Task: estimate the PBE0-D3(BJ)/SMD//B3LYP-D4 with no outer waters result for the aqueous conversion of [Ge(HPO4)(H2PO4)(OH)3(H2O)]²⁻ (octahedral, singlet, ligand bound by 2 phosphoryl O, protonated at phosphoryl O ×3) to [Ge(HPO4)(H2PO4)(OH)3]²⁻ (trigonal bipyramidal, singlet, ligand bound by 2 phosphoryl O, protonated at phosphoryl O ×3) (balanced by liquid water; ligand, in any protonation state: phosphate) (remark: not checked against measurements).
Answer: ΔG° at 25 °C -11.6 kJ mol⁻¹

Q: What does rev-vdW-DF2 with spin-orbit coupling give for a bilayer of ZrSSe (Se-Zr-S from the bottom) on PtSe2 in AbC AcB stacking (stacking order: bottom → top, anions: uppercase, in-plane lattices: strained to match) (remark: not checked against measurements; rough, as the gap is nearly or fully closed)?
A: The calculated band gap is 0.1 eV.

Q: What does HSE06 on r2SCAN geometries give for an O atom (bonded to 3 Ga; 1.62 Å from the defect) at interstitial H (charge +1; as a hydroxyl; nearest metals Ga at 2.4 Å, Ga at 2.4 Å, Ga at 2.6 Å, Ga at 2.7 Å and Ga at 3.4 Å) in amorphous-phase Ga2O3 (remark: such values missed their lab check; a learned potential made the glass)?
A: The ¹⁷O quadrupole coupling constant (C_Q) is -4.25 MHz.

Q: What does DFT-HSE06 give for Pd on Al's site in Al2SbAs (P-4m2) (an ordered alloy)?
A: The r_min(Pd–As), charge state q = -2 is 2.49 Å and the magnitude of the Pd displacement from its lattice site for defect charge -2 is 0.14 Å.

Q: What does DFT-r2SCAN give for intergranular diffusion of Al_i along the (112)[1-10] symmetric tilt CSL boundary (Σ = 3) in the CsCl-type phase of RuAl (remark: not checked against measurements; the defect's lowest form includes an antisite, and might come apart; a path might leave an antisite behind)?
A: The migration barrier in the easiest direction minus the bulk's, plus the segregation energy is -0.96 eV.

Task: estimate the r2SCAN ΔSCF on r2SCAN+rVV10 geometries result for a Mo atom (bonded to 6 C, and to Pd of the surface) of intact adsorbed Mo(CO)6 on clean Pd(111) (surface coverage 0.95 nm⁻²) (remark: not checked against measurements; at best metastable, as a reacted form is lower; less sure for a transition metal in a compound).
Answer: Mo 3d5/2 core-level shift vs. Mo bonded to 6 C in gaseous molybdenum hexacarbonyl (adsorbate-free surface work function added) -1.76 eV, initial-state part of the Mo 3d5/2 shift (relative to Mo bonded to 6 C in gaseous hexacarbonylmolybdenum, after adding the adsorbate-free surface's work function) 0.77 eV and final-state (screening) part of the Mo 3d5/2 shift (relative to Mo bonded to 6 C in gaseous hexacarbonylmolybdenum, after adding the adsorbate-free surface's work function) -2.53 eV

Q: What does DFT-r2SCAN give for InAs (F-43m) (in shear on (111) along [-1-12], other stresses relaxed) (remark: this method missed its lab check)?
A: The ideal shear strength (first maximum of the true stress) is 6.96 GPa and the normalized ideal shear strength τ_max/G is 0.307.

Task: estimate the HSE06 on r2SCAN geometries result for a Ga atom (bonded to 4 O; to 5 O without the defect; 3.90 Å from the defect) at an O vacancy holding one H (charge -1; as H on metal; the missing O was bonded to 2 In and 2 Ga; nearest metals Ga at 1.7 Å, Ga at 1.9 Å, In at 2.9 Å, In at 3.4 Å and In at 3.4 Å) in amorphous In-Ga-Zn oxide (In:Ga:Zn = 3:2:1) (remark: such values missed their lab check; a learned potential made the glass; it may ionize in a larger cell; metals trap two of the electrons, and in HSE06 such forms are almost never as stable as charge +1; includes a lasting rearrangement of the glass).
Answer: quadrupole interaction constant C_Q of the ⁷¹Ga nucleus 23.2 MHz

Task: estimate the harmonic transition-state theory on rev-vdW-DF2 result for dissociation of adsorbed TiF4 into TiF3* and F* on Al-terminated Al3Ti(110) bearing 7.1 CH3 per nm² (slab cell with a surface area of 1.4 nm²) (remark: this method missed its lab check on clean surfaces' barriers; the layer has a lower arrangement that the search missed; counts from the reactant's rearranged layer; the top may be too high, as its layer is in a higher form than the reactant's; the search may have missed a lower arrangement of the layer; the layer is metastable; may be too fast, as any rise to the separated fragments isn't counted).
Answer: common logarithm of the reaction probability per surface collision from the gas phase at 300 °C, layer blocking not included -3.7

Task: estimate the RPBE on r2SCAN geometries result for a titanium substitutional on ruthenium (Ti_Ru) in Al3Ru2 (I4/mmm) (remark: not checked against measurements).
Answer: solution energy of Ti relative to bulk Ti and bulk Ru 0.94 eV

Task: estimate the RPBE//rev-vdW-DF2 result for N(CH3)2 adsorbed on Si-terminated tetragonal MoSi2(112) precovered with 1.2 N(CH3)2 per nm² (1.65 nm² cell) (remark: the same calculation in rev-vdW-DF2 missed its lab check on clean surfaces).
Answer: formation energy w.r.t. CH4(g) + NH3(g) + H2(g) 1.62 eV

Q: What does DFT-r2SCAN give for (101) cleavage of O2Si (P41212) (α-cristobalite structure, cut between atomic planes 0.43 Å apart, with O outermost on both sides) (remark: on a k-mesh that may miss the band edges)?
A: The calculated energy gap E_g with the separation across the cleavage plane rigidly increased by 0.15 Å is 6.28 eV, the calculated energy gap E_g with the separation across the cleavage plane rigidly increased by 0.3 Å is 6.02 eV, the calculated energy gap E_g with the separation across the cleavage plane rigidly increased by 0.45 Å is 5.51 eV, the calculated energy gap E_g with the separation across the cleavage plane rigidly increased by 0.6 Å is 4.74 eV, the calculated energy gap E_g with the separation across the cleavage plane rigidly increased by 0.8 Å is 3.59 eV and the calculated energy gap E_g with the separation across the cleavage plane rigidly increased by 1.05 Å is 2.33 eV.

Q: What does ωB97X-D3(BJ) give for gaseous BMe3(PMe3) (name: trimethyl(trimethylphosphine)boron)?
A: The B Hirshfeld charge is -0.03 e, the Hirshfeld partial charge on each Me ligand is -0.14 e and the Hirshfeld partial charge on PMe3 is 0.44 e.

Q: What does HSE06 ΔSCF give for an N atom (bonded to 1 N at 1.43 Å and 2 Si at 1.72 to 1.74 Å; 3.5 Å from the defect's centre; 3.0 Å into the amorphous Si3N4 from the interface) at interstitial O (charge 0; 0.5 Å into the amorphous Si3N4 from the interface) in a stack of SiO2/Si3N4 (remark: atoms' shifts narrowly missed their lab check; one small model of the interface)?
A: The N 1s core-level shift relative to the same atom in the defect-free structure is 1.13 eV.

Task: estimate the LAK on r2SCAN geometries result for an O atom (bonded to 1 In and 2 Ga at 1.83 to 2.11 Å) in amorphous InGaO_x (In/Ga = 1/5) (pristine structure from quench run 5) (remark: such values missed their lab check; a learned potential made the glass).
Answer: ¹⁷O quadrupole coupling constant (C_Q) 4.59 MHz

Task: estimate the binary-encounter-Bethe (BEB) theory on G0W0 levels//ωB97X-D3(BJ) result for gaseous ScCl3(PMe3) (name: trichloro(trimethylphosphine)scandium) (remark: not checked against measurements).
Answer: total electron impact ionisation cross-section at 12 eV 0.677 Å², total electron impact ionisation cross-section at 15 eV 4.25 Å², total electron impact ionisation cross-section at 20 eV 10.7 Å², total electron impact ionisation cross-section at 30 eV 19.5 Å², total electron impact ionisation cross-section at 50 eV 26.0 Å² and total electron impact ionisation cross-section at 70 eV 27.0 Å²

Task: estimate the PBEsol ΔSCF on r2SCAN+rVV10 geometries result for a surface Al atom (bonded to 3 O, and to O of the adsorbate; 0.6 Å below the adsorbate-free surface's top heavy atom) beside reacted EtOH (split into C2H5O (on Al) and H (on O)) on bare amorphous Al2O3 (coverage 0.90 per nm²) (remark: one small patch, and a learned potential made the glass; its calibration, in a metal, may not carry over; other products may be lower).
Answer: E_B(Al 2p3/2) (adsorbate-free surface E_vac = 0, calibrated to one experimental line) 79.79 eV

Task: estimate the DFT-HSE06 result for a magnesium substitutional on scandium complexed with a scandium vacancy (Mg_Sc–V_Sc) in cubic O3Sc2 (Ia-3) (in the most stable geometry along its diffusion pathway) (remark: the pair may not be bound; a rival form or path lies close; not checked against measurements).
Answer: ΔV_rel (q = -4, E_F = E_V) 12.2 Å^3 and ΔV_rel (q = -4, E_F = E_C) 7.0 Å^3

Task: estimate the HSE06 on r2SCAN geometries result for an O atom (bonded to 1 In and 3 Ga; 2.63 Å from the defect) at an O vacancy holding one H (charge +1; as H on metal; the missing O was bonded to 2 In and 2 Ga; nearest metals Ga at 2.1 Å, In at 2.2 Å, Ga at 2.4 Å, In at 2.9 Å and In at 3.4 Å) in amorphous InGaO_x (In/Ga = 1/1) (remark: such values missed their lab check; a learned potential made the glass; the structure isn't a minimum in HSE06).
Answer: ¹⁷O quadrupole coupling constant (C_Q) 2.43 MHz

Task: estimate the PBEsol on rescaled r2SCAN geometries result for F trapped at a vacancy of N in VN (P-6m2) (F next to 6 V and 8 N, including the vacancy's formation, F taken from F2 gas, removed N referred to the pure element) (remark: not checked against measurements).
Answer: dissolution energy neglecting zero-point vibrations 0.73 eV and E_sol incl. r2SCAN ZPE 0.78 eV

Task: estimate the LDA on r2SCAN+rVV10 geometries result for a ferroelectric Pca2_1 HfO2(001) film sandwiched between W(110) electrodes under short-circuit conditions (8 cation planes thick, bcc W strained to fit the film, abrupt single-domain model, polarization counted from cubic fluorite, with 1/2 O added for each outermost cation at its top interface, polarized toward the top interface) (remark: the same calculation in HSE06 missed its lab check).
Answer: electron barrier height for polarization directed away from the interface 1.49 eV, electron barrier Φ_e at the interface with positive bound polarization charge 1.78 eV, p-type Schottky barrier with polarisation pointing away from the interface 2.82 eV and hole Schottky barrier height with polarization pointing toward the interface 2.52 eV

Q: What does RPBE ΔSCF on r2SCAN+rVV10 geometries give for a surface Rh atom (bonded to 9 Rh, and to I and Ti of the adsorbate; 0.1 Å above the adsorbate-free surface's top heavy atom; one of 3 alike) beside reacted TiI4 (split into I3Ti (on Rh) and I (on Rh)) on clean Rh(111) (surface coverage 1.01 nm⁻²) (remark: its lab check passed, but had no case like this; other products may be lower)?
A: The Rh 3d5/2 binding energy (referenced to the Fermi level, calibrated to one measured line) is 306.94 eV and the Rh 3d5/2 binding energy shift relative to the substrate peak is -0.28 eV.

Q: What does DFT-r2SCAN give for a nitrogen vacancy complexed with a hydrogen interstitial (V_N–H_i) in BN (F-43m) (charge +1, nearly C3v symmetry, local vibrational mode: the only one, mainly a stretch of B-H) (remark: the curve has a second well; the harmonic and anharmonic values are both rough)?
A: The v = 0 → 1 transition wavenumber in this mode's one-dimensional anharmonic potential is 1895 1/cm, the anharmonic v = 0 → 1 transition wavenumber on deuteration (H → D) is 1459 1/cm, the frequency ratio r = ω_H/ω_D including anharmonicity is 1.299 and the anharmonic frequency shift relative to the harmonic value is -13.6 %.

Task: estimate the G0W0@ωB97X-D3(BJ)//ωB97X-D3(BJ) result for gaseous SbCl2(NiPr2) (name: dichloro(diisopropylamido)antimony) (remark: not checked against measurements).
Answer: electron binding energy of occupied level 8, numbered downward from the highest with degenerate levels taken together 12.5 eV, electron binding energy of occupied level 9, numbered downward from the highest with degenerate levels taken together 13.0 eV, electron binding energy of occupied level 10, numbered downward from the highest with degenerate levels taken together 13.2 eV, electron binding energy of occupied level 11, numbered downward from the highest with degenerate levels taken together 13.6 eV, electron binding energy of occupied level 12, numbered downward from the highest with degenerate levels taken together 14.3 eV and electron binding energy of occupied level 13, numbered downward from the highest with degenerate levels taken together 14.7 eV

Task: estimate the r2SCAN+rVV10 on rev-vdW-DF2 geometries result for an ordered monolayer of the amine C6H7N (R-NH2 → RNH2*, R = phenyl) on bare tetragonal SrTiO3(001), TiO2-ended (remark: not checked against measurements; a small difference, which magnifies errors; at one density or more, not every molecule is bonded to the surface).
Answer: reaction energy per additional molecule as coverage goes from 3.30 to 4.95 nm⁻² (negative if favourable) -0.8 eV

Q: What does harmonic transition-state theory on r2SCAN+rVV10//rev-vdW-DF2 give for the reaction Si2Cl6* → SiCl2SiCl3* + Cl* on Ni/Si-terminated NiSi(111) precovered with 1.9 (Cp) per nm² (1.54 nm² cell) (remark: the same calculation in rev-vdW-DF2 missed its lab check on clean surfaces' barriers; may be too fast, as any rise to the separated fragments isn't counted)?
A: The log₁₀ of the forward rate constant k_f (s⁻¹) at 200 °C is 6.2, the log₁₀ of the forward rate constant k_f (s⁻¹) at 300 °C is 7.2, the log₁₀ of the forward rate constant k_f (s⁻¹) at 400 °C is 8.0 and the common logarithm of the reaction probability per surface collision from the gas phase at 300 °C, layer blocking not included is -4.1.

Q: What does binary-encounter-Bethe (BEB) theory on G0W0 levels//ωB97X-D3(BJ) give for gaseous Co(MeCp)(C4H6) (name: (butadiene)(methylcyclopentadienyl)cobalt) (remark: not checked against measurements)?
A: The total electron impact ionisation cross-section at 8 eV is 0.151 Å², the total electron impact ionisation cross-section at 10 eV is 1.11 Å², the total electron impact ionisation cross-section at 12 eV is 2.37 Å², the total electron impact ionisation cross-section at 15 eV is 5.24 Å², the total electron impact ionisation cross-section at 20 eV is 11.2 Å² and the total electron impact ionisation cross-section at 30 eV is 20.2 Å².

Task: estimate the DFT-r2SCAN result for an In atom (bonded to 5 O; 3.74 Å from the defect) at an O vacancy holding one H (charge +1; as H on metal; the missing O was bonded to 1 In, 1 Ga and 1 Zn; nearest metals Zn at 1.8 Å, In at 2.0 Å, Ga at 2.5 Å, Ga at 3.3 Å and In at 3.7 Å) in amorphous InGaZnO4 generated with a cooling rate of 3 K/ps (remark: not checked against measurements; a learned potential made the glass; without the cell's charged background, about 0.2 eV higher per unit of positive charge; with the core hole its sign may differ).
Answer: initial-state In 1s binding energy relative to the average for indium in the defect-free film -0.47 eV and initial-state In 1s core-level binding energy shift relative to the same atom in the defect-free structure 0.05 eV

Q: What does RPBE//r2SCAN+rVV10 give for the reaction Bi(CH3)3(g) → Bi(CH3)2* + CH3* (dissociative adsorption; Bi(CH3)2 goes to the As atom and CH3 to the Ga atom) at two bonded surface atoms (bare Ga and bare As) on clean GaAs (110) (in-plane supercell area 1.35 nm²) (remark: r2SCAN+rVV10 missed its lab check on barriers)?
A: The activation energy with respect to the adsorbed reactant is 1.19 eV, the E_TS − E(separated reactants) is 1.24 eV, the reverse activation barrier E_a(rev) is 1.62 eV and the max(E_j − E_i) over all states i and later states j of the reaction path is 1.24 eV.

Task: estimate the DFT-HSE06 result for a fluorine interstitial (F_i) in ordered Mg0.125Zn0.875Se (F-43m) (ordered structure, atoms exchanged with the bulk elements) (remark: a lower state may be missing; not checked against measurements).
Answer: defect formation enthalpy with the Fermi energy at midgap -2.23 eV, stable charge state q at midgap E_F -1 e, formation energy in the +1 charge state with the Fermi level at the valence band maximum -2.17 eV and formation energy in the -1 charge state with the Fermi level at the valence band maximum -0.98 eV

Q: What does r2SCAN with HSE06 band edges give for interstitial Co in Zn2SnO4 (P4122) (remark: a lower state may be missing; a further charge may be stable)?
A: The minimum stable charge state is 0.00 e.

Q: What does DFT-r2SCAN give for a rhenium substitutional on magnesium (Re_Mg) in ordered Mg0.25Zn0.75Se (P-43m) (atomically ordered alloy)?
A: The r_min(Re–Se), charge state q = +3 is 2.37 Å, the magnitude of the Re displacement from its lattice site for defect charge +3 is 0.03 Å, the r_min(Re–Se), charge state q = +2 is 2.39 Å, the magnitude of the Re displacement from its lattice site for defect charge +2 is 0.01 Å, the r_min(Re–Se), charge state q = +1 is 2.42 Å and the magnitude of the Re displacement from its lattice site for defect charge +1 is 0.01 Å.